First-principles data

ZrNbSi2P2 (#99) / PBEsol / lowest zone-centre optic mode frequency (negative when imaginary): 118.5 cm⁻¹
Ta3ZrW2C3 (P3m1) / MACE-MPA-0 (machine-learned potential) (remark: doubtful: the cell is unstable against strain in DFT) / bulk modulus B: 251 GPa